With SevenNet-0 (machine-learned potential), we obtain for the Ta(Ge) defect in rutile GeO2 (1/16 substitution) an energy of substitution of -3.25 eV.
With r²SCAN, we obtain for the (100) face of Rh2KAs2 (I4/mmm, No. 139) (slab thickness = 7.9 Å) a surface energy of 1.01 J/m2.